Task: estimate the HSE06-D3(BJ)//r2SCAN+rVV10 result for the reaction C2H2(g) → C2H2* (addition to dangling bonds; one C atom bonds to each site) at the two atoms of the upper terrace's last dimer (bare Si and bare Si) on otherwise H-passivated Si(001)-2×1 surface with rebonded SB steps (A = 4.73 nm² per surface cell) (remark: not checked against measurements; one of the step's bonds has already formed).
Answer: adsorption energy before reaction (negative if bound) -0.76 eV

Task: estimate the r2SCAN+rVV10 result for the reaction H2O(g) → OH* + H* (dissociative adsorption; OH goes to the Si atom and H to the Ge atom) at the two atoms of one dimer (bare Si and bare Ge) on Si(001)-(2×1):H surface, apart from the reacting sites (A = 2.36 nm² per surface cell) (remark: not checked against measurements).
Answer: adsorption energy before reaction (negative if bound) -0.80 eV and reaction energy (from the separated reactants to the product) -2.44 eV

Task: estimate the r2SCAN+rVV10 result for the reaction O-Sn(NMe2)3* + H → O-Sn(NMe2)2(NMeCH2)* + H2 (hydrogen abstraction by a radical; following O-H* + Sn(NMe2)4 → O-Sn(NMe2)3* + HNMe2; the grafted Sn is bonded to one O of the surface) on silanol-terminated SiO2(101) in the α-cristobalite structure, αOH = 4.9 OH/nm² (single silanols only) (A = 1.63 nm² per surface cell) (remark: not checked against measurements).
Answer: adsorption energy before reaction (negative if bound) -0.12 eV, reaction energy (from the separated reactants to the separated products) -0.67 eV, reaction energy (from the separated reactants to the adsorbed products, before desorption) -0.70 eV and desorption energy of the gaseous product 0.03 eV